| Formula | Space group | Case | Method | Remark | Result | measured |
|---|---|---|---|---|---|---|
| trigonal HgSTeZn | P3m1 | at a pressure of 6 GPa | DFT (PBEsol) | - | lattice constant a 3.996 Å; c lattice constant 6.942 Å; mass per unit volume 7.362 g/cm^3; mean nearest-neighbor separation 2.433 Å; shortest Te–X distance (X in the first shell) 2.559 Å; distance from tellurium to the furthest atom in its first coordination sphere 2.705 Å | - |
| orthorhombic HfO<sub>6</sub>Pb<sub>2</sub>Ti | Amm2 | - | r2SCANh | - | calculated band gap 3.38 eV | - |
| MnNiCl4 | - | sheet, on the lattice of CdNiCl4 | DFT (PBE) | - | ionization potential 6.37 eV | - |
| InBN2 | P3m1 | - | r2SCANh | - | calculated band gap 1.71 eV | - |
| rhombohedral Bi2Se3 | R-3m | - | PBE+D3(BJ) | - | lowest optical phonon frequency at Γ (imaginary shown as negative) 43.06 cm⁻¹ | - |
| C | - | sheet, +1% uniaxial strain in its plane, at right angles to a shortest lattice vector | MACE-MPA-0 (machine-learned potential) | - | lowest optical phonon frequency at Γ (imaginary shown as negative) 713.1 cm⁻¹ | - |
| TiO2 | Pca21 | on the lattice of HfO2 | DFT (PBEsol) | doubtful | mean nearest-neighbor separation 1.872 Å; ⟨d⟩ from the Ti site to its 7 NNs 2.140 Å | - |
| tetragonal ordered W<sub>0.2</sub>Mo<sub>0.8</sub> | I4/m | +1% equibiaxial strain in (100) | DFT-LDA | - | density of states within about 0.2 eV of the Fermi energy 0.577 states/eV per atom; E(ε) − E(0) 4.314 meV per atom; average in-plane stress (σ<sub>xx</sub> + σ<sub>yy</sub>)/2 (tensile > 0) 4.965 GPa | - |
| pyrite-type tin dioxide | Pa-3 | - | DFT (PBEsol) | - | lattice constant a 5.117 Å; mass per unit volume 7.469 g/cm^3; mean nearest-neighbor separation 2.090 Å | SnO2 (P42/mnm): density = 7 g/cm³ (288 to 298 K) |
| FeSe (iron selenide) | - | free-standing 2D crystal, uniaxial ε = -2% along the shortest lattice translation | PW91 | doubtful | density of states within about 0.2 eV of the Fermi energy 0.728 states/eV per atom | - |
| trigonal ordered Na<sub>1.5</sub>Li<sub>1.5</sub>As | P3m1 | - | RPBE | - | CBM effective mass 0.10 m_0 | - |
| Cs2SeBr6 | Fm-3m | +2.4% uniaxial strain along [111], other dimensions held | PBE+D3 | - | E(ε) − E(0) 1.451 meV per atom; uniaxial stress (tension positive) 0.510 GPa | - |
| trigonal BeO<sub>2</sub>Zn | P3m1 | - | DFT (PBEsol) | - | average ε<sub>∞</sub> 3.922; mean long-wavelength refractive index 1.980; birefringence (n<sub>e</sub> − n<sub>o</sub>) 0.055 | - |
| monoclinic AlNbO<sub>4</sub> (aluminum niobate) | P2<sub>1</sub>/c | at a pressure of 9 GPa | DFT (PBEsol) | - | reciprocal of the direction-averaged inverse hole effective mass 1.615 m_0 | - |
| InTe | - | sheet, on the lattice of InSe | DFT (PBEsol) | - | ionization potential 5.04 eV | - |
| rhombohedral FeMnSSe | R3m | - | DFT (PBE) | - | avg. Fermi velocity v<sub>F</sub> 3.159 10⁵ m/s; maximum local spin moment 3.499 μB | - |
| ZnGeSi2O7 | C2 | - | DFT (PBEsol) | without LO-TO splitting | highest phonon wavenumber at q = 0 (without LO–TO splitting) 1044 cm⁻¹ | - |
| tetragonal CdO<sub>2</sub>Sn | P4mm | - | SCAN | - | calculated lowest direct band-gap energy E<sub>dir</sub> 1.277 eV | - |
| tetragonal CuLiN<sub>2</sub>Pb | P-4m2 | - | PET-OMat-S (machine-learned potential) | - | ΔE<sub>f</sub> 0.54 eV per atom | - |
| rhombohedral Bi<sub>2</sub>O<sub>6</sub>PbTi | R32 | at a pressure of 6 GPa | SevenNet-0 (machine-learned potential) | - | cell volume per atom 15.4 Å³ per atom | - |
| hexagonal AgCdN | P6<sub>3</sub>/mmc | - | DFT (PBEsol) | without LO-TO splitting | highest phonon wavenumber at q = 0 (without LO–TO splitting) 328 cm⁻¹ | - |
| trigonal O<sub>9</sub>TeW<sub>2</sub> | P-3m1 | - | DFT (PBE) | doubtful | reciprocal of the direction-averaged inverse hole effective mass 1.551 m_0 | - |
| ScGa2AlO6 | R3 | - | DFT (PBEsol) | - | reciprocal of the direction-averaged inverse hole effective mass 2.088 m_0; Voigt–Reuss–Hill shear modulus 95.39 GPa; modulus of elasticity (Hill average) 248.4 GPa; stiffness matrix element C11 374.4 GPa; stiffness matrix element C12 176.0 GPa | - |
| Mo3N2 | R-3m | - | PET-MAD-S 1.6 (machine-learned potential) | without LO-TO splitting | highest phonon wavenumber at q = 0 (without LO–TO splitting) 608 cm⁻¹ | - |